DFT results

SiH4(ad) → SiH3(ad) + H(ad) on RuSi(110) (CsCl prototype, Ru/Si-terminated) with CO precoverage 6.2 nm⁻² (0.97 nm² of surface per periodic cell) was studied in rev-vdW-DF2 (remark: this method missed its lab check on clean surfaces' barriers), where its transition-state energy relative to the separately adsorbed products equals 0.92 eV, its transition-state energy referenced to the vapour-phase reactant equals -0.31 eV and its transition-state energy relative to that on the clean surface, both referenced to the gas phase equals 0.90 eV.

the aqueous cleavage of the Si-O bond of Si(OH)2-O in the ring Si(OH)2O(SiH2O)2 (a cluster model of strained SiO2) by HF with HCl (3 further explicit waters, etchant at 1 mol/L, its parts already together, associative path) was studied in LC-ωPBE-D3(BJ)/SMD//B3LYP-D4 (remark: this method missed its lab check), where its Gibbs energy of activation at 25 °C taken as the largest increase from the reactants or any preceding minimum equals 61.7 kJ mol⁻¹ and its per-bond log10 TST rate (rate in s⁻¹) for 1 M preassociated etchant at T = 25 °C equals 2.0.

An In atom (bonded to 6 O; 3.72 Å from the defect) at an O vacancy with one H 3.7 Å away (charge -1; as H on metal; the missing O was bonded to 1 In and 2 Zn; the metals nearest to the vacant site are Zn at 1.7 Å, In at 1.8 Å, Zn at 1.8 Å, Zn at 3.0 Å and In at 3.4 Å) in amorphous oxide of In and Zn in the atomic ratio 2:1 was studied in LAK on r²SCAN geometries (remark: such values missed their lab check, which had only other elements; a learned potential made the glass; it may ionize in a larger cell; metals trap two of the electrons, and in HSE06 such forms are almost never as stable as charge +1), where its QCC C_Q for In-115 equals 185 MHz.

Within PBEsol ΔSCF on r²SCAN+rVV10 geometries, a Sr atom (bonded to 10 C, and to 3 O of the surface) of intact adsorbed SrCp2 on α-cristobalite SiO2(101) slab with single (Q3) silanols at a coverage of 4.9 nm⁻² (adsorbed at a surface density of 0.61 × 10¹⁴ per cm²) (remark: not checked against measurements) is found to have a core-level Sr 3d5/2 binding-energy shift (relative to Sr bonded to 10 C in gaseous SrCp2) of -1.40 eV.

N vacancy close to the GaN(1-100)/SiO2 interface (0.5 angstroms inside the GaN from interface 1) was studied in HSE (remark: one site in one model; includes a wider rearrangement of the stack; the carrier is trapped on other atoms nearby; this method missed its lab check), where its thermodynamic charge transition level ε(+1/0) referenced to the GaN valence band maximum equals 2.92 eV and its thermodynamic charge transition level ε(0/-1) referenced to the GaN valence band maximum equals 2.98 eV.

the reaction SiI* → I* + Si* on Si/Ti-terminated C54-TiSi2(131) (axes a < b < c) was studied in harmonic transition-state theory on optB88-vdW//rev-vdW-DF2 (remark: the same calculation in rev-vdW-DF2 missed its lab check on barriers; no saddle was found on the path), where its base-10 logarithm of the forward reaction rate constant in s⁻¹ at 200 °C equals 12.9, its base-10 logarithm of the forward reaction rate constant in s⁻¹ at 300 °C equals 13.0, its base-10 logarithm of the forward reaction rate constant in s⁻¹ at 400 °C equals 13.1 and its log10 of the reverse rate constant in s⁻¹ at 300 °C, per site at unit coverages equals 8.1.

the reaction Al(C2H5)(EtCp)* → Al(EtCp)* + C2H5* on Al-terminated NiAl(100) was studied in rev-vdW-DF2 (remark: this method puts whole depositions too far uphill; an adsorbate's ring lies on the surface, and has nearly left its metal), where its reaction energy for separately adsorbed reactants and products equals -0.41 eV.

Within DD-r²SCAN, a germanium divacancy (V_Ge–V_Ge) in zinc blende Si0.5Ge0.5 [F-43m, cubic] (chemically ordered alloy, total spin moment of 0 μ_B in the 0 charge state and 1 μ_B in the -1 charge state) (remark: the same atoms are lower as another defect; the spin is unsure; may be a broken-symmetry spin state; such values missed their lab check) is found to have a vertical emission energy for radiative electron capture at charge state 0 of 0.49 eV, a vertical electron photoionization energy of the defect in charge state -1 of 0.85 eV, a vertical photoluminescence energy for hole capture at charge -1 of 0.24 eV and a vertical photoionization energy for hole emission from charge state 0 of 0.61 eV.

N on O's site next to a vacancy of Al in θ-Al2O3 [C2/m] (charge 0, spin 1, on the Al site with 4 O at a mean 1.77 Å and the O site with 3 Al at a mean 1.83 Å, about Cs symmetry, nucleus: Al with 6 O at 1.84 to 2.02 Å, 2.64 Å from the atom with the most spin, mean of 2 alike) was studied in r²SCAN on HSE06 geometries, where its ²⁷Al quadrupolar coupling constant equals 3.50 MHz and its spin density integrated over the atom's Voronoi cell equals 0.014 electrons.

Within harmonic transition-state theory on r²SCAN+rVV10//rev-vdW-DF2, the splitting of surface-bound SiFN(CH3)2 into surface-bound SiN(CH3)2 and one fluorine adatom on the molybdenum/silicon-terminated (110) face of tetragonal MoSi2 (remark: the same calculation in rev-vdW-DF2 missed its lab check on barriers) is found to have a base-10 logarithm of the forward reaction rate constant in s⁻¹ at 200 °C of 2.6, a base-10 logarithm of the forward reaction rate constant in s⁻¹ at 300 °C of 4.3, a base-10 logarithm of the forward reaction rate constant in s⁻¹ at 400 °C of 5.6 and a log10 of the reverse rate constant in s⁻¹ at 300 °C, per site at unit coverages of 10.0.

Cu diffusion along the coincidence interface of Ru(0001) with Al-terminated α-Al2O3(0001) (matched at 3:1 surface cells, rotated by 30°, Al2O3 strained by -1.6% and -1.6%) was studied in r²SCAN (remark: this method missed its lab check; an idealized interface; the cell's two interfaces act on each other across the thin layer), where its migration energy of the Cu–vacancy pair on Ru sites along [2-1-10] equals 2.21 eV, its migration energy of the Cu–vacancy pair on Ru sites along [01-10] equals 2.21 eV, its energy barrier for Cu interstitial or interstitialcy migration along [2-1-10] equals 1.31 eV and its energy barrier for Cu interstitial or interstitialcy migration along [01-10] equals 1.31 eV.

Germanium-site scandium in cristobalite-like germanium(IV) selenide [I-42d, tetragonal] (chemical potentials referenced to the elemental phases) was studied in HSE (remark: a hybrid suits this metal reservoir poorly; not checked against measurements), where its formation energy with the Fermi level at midgap equals -2.65 eV, its defect charge state q (EF at midgap) equals -1 e, its defect formation energy of the +1 charge state for EF at the valence band edge equals -2.48 eV and its defect formation energy of the -1 charge state for EF at the valence band edge equals -1.43 eV.

the reaction Ir(C2H4)2(acac)* → Ir(C2H4)2* + acac* on Ir(211) precovered with 2.2 Si per nm² (1.82 nm² cell, acac: acetylacetonate) was studied in harmonic transition-state theory on optB88-vdW//rev-vdW-DF2 (remark: the same calculation in rev-vdW-DF2 missed its lab check on clean surfaces' barriers; may be too fast, as any rise to the separated fragments isn't counted), where its log10 γ at 300 °C, γ = reaction probability per gas-surface collision equals 0.0.

Within HSE, V_O + 2 H near the m-HfO2(001)/a-SiO2 interface (z = 5.9 Å into m-HfO2, with z = 0 at interface 1) (remark: one site in one model; an unsure charge correction; its depth differs with its charge; not checked against measurements) is found to have a binding energy (positive if bound) relative to 2 separate atoms of interstitial H 4.7 Å into the monoclinic HfO2 (Fermi level at the CBM of monoclinic HfO2) of 1.05 eV.

Within r²SCAN, an O atom (bonded to 1 In and 2 Zn; 2.87 Å from the defect) at an O vacancy with one H 2.9 Å away (charge -1; as H on metal; the missing O was bonded to 1 In and 3 Zn; the metals nearest to the vacant site are Zn at 1.5 Å, Zn at 1.6 Å, Zn at 1.9 Å, In at 2.7 Å and In at 2.9 Å) in amorphous oxide of In and Zn in the atomic ratio 1:2 (remark: such values missed their lab check; a learned potential made the glass; metals trap two of the electrons, and in HSE06 such forms are almost never as stable as charge +1) is found to have a ¹⁷O quadrupole coupling C_Q (eQV_zz/h) of 4.45 MHz and an EFG tensor asymmetry of 0.18.

The etch reaction HfF4(s) + 4 iPrOH(g) → Hf(OiPr)4(g) + 4 HF(g) of HfF4 in its bulk form [C2/c] was studied in rev-vdW-DF2//r²SCAN+rVV10 (remark: only r2SCAN+rVV10 has a lab check's verdict), where its overall reaction energy, normalized per atom removed equals 3.65 eV.

2-atom Mg cluster on clean Ge(100), p(2×2) asymmetric-dimer reconstruction (lowest-energy structure lying parallel to the surface) was studied in r²SCAN+rVV10 (remark: may include a change of the surface itself; the flat form may be barely stable, or a saddle; the flat form isn't level), where its shortest intracluster Mg–Mg distance equals 3.50 Å, its nearest-neighbor distance to a surface Ge atom equals 2.59 Å, its Q_Bader of the cluster equals 2.65 e, its net Hirshfeld spin moment of the cluster equals 0.0 Bohr magnetons and its adhesion energy relative to the free cluster frozen in its supported geometry (positive = bound) equals 3.82 eV.

a free-standing HfO2 slab (parent phase: antipolar orthorhombic Pbca, orientation: (001), cation layers: 6) (Miller indices referred to the 10.0 × 5.2 × 5.0 Å cell, unpassivated, 1 Ti_Hf per 52 Å² surface cell, dopants in the second cation layer) was studied in r²SCAN+rVV10 (remark: this method missed its lab check), where its titanium segregation energy E_seg (zero at mid-film, negative = more stable) equals -0.037 eV per Ti.

As on Ga's site with added H near the interface of Al2O3 on cation-terminated In0.5Ga0.5As(001) (9.3 Å into the In0.5Ga0.5As from interface 2, the lower cation-terminated (001) face of In0.5Ga0.5As against Al2O3) was studied in TASK (remark: one site in one model; the passivant doesn't stay bonded at the defect; the same calculation in HSE06 missed its lab check), where its thermodynamic charge transition level ε(+1/-1) referenced to the In0.5Ga0.5As valence band maximum equals 0.62 eV.

Sr on Hf's site next to Ta on Hf's site in monoclinic HfO2 [P21/c] (charge -2, spin 1/2, about C1 symmetry, nucleus: Ta with 7 O at 1.94 to 2.29 Å, part of the defect and with the most spin) was studied in PBEsol on HSE06 geometries, where its spin density integrated over the atom's Voronoi cell equals 0.534 electrons.

the second transition state in the aqueous cleavage of the Si-C bond of Si(OH)3-CH3 (a cluster model of a low-k organosilicate) by F⁻ (4 further explicit waters, etchant at 1 mol/L, associative path; at this point: Si-C breaks and H transfer) was studied in B3LYP-D4/C-PCM, where its internuclear distance of the scissile Si–C bond to the leaving group equals 2.504 Å and its absolute value of the imaginary frequency equals 1271 1/cm.

IrO2 [P42/mnm] (rutile-type structure, in shear on (110) along [001], other stresses relaxed) was studied in r²SCAN, where its ΔV/V0 at shear strain γ = 1.4% equals 0.0 %, its ΔV/V0 at shear strain γ = 3.5% equals 0.0 %, its ΔV/V0 at shear strain γ = 7% equals 0.0 %, its ΔV/V0 at shear strain γ = 10.5% equals -0.1 %, its ΔV/V0 at shear strain γ = 14% equals -0.1 % and its ΔV/V0 at shear strain γ = 17.5% equals -0.1 %.

Within DD-r²SCAN, yttrium-site antimony in cubic yttrium(III) oxide (minimum-energy configuration at every charge state) (remark: its two charges lie on unlike sites or axes; not checked against measurements) is found to have a (0/-2) charge transition level above the VBM of 5.23 eV, a d(ET − EV)/dp, 0/-2 level of 38 meV/GPa and a ∂(E_CBM − ε(0/-2))/∂P of -9 meV/GPa.

Within DD-PBE0 on HSE06 geometries, a boron–hafnium defect pair (B_Si–Hf_Si) in beta-trisilicon tetranitride (charge 0, spin 1/2, about Cs symmetry, nucleus: N with 3 Si at 1.75 to 1.76 Å, 2.82 Å from the atom with the most spin, mean of 2 alike) is found to have a ¹⁴N isotropic hyperfine coupling constant of 6.20 MHz, a ¹⁴N anisotropic hyperfine constant b (A∥ = a + 2b) of 4.48 MHz, an e²Qq/h (¹⁴N) of -1.39 MHz and a spin density integrated over the atom's Voronoi cell of 0.077 electrons.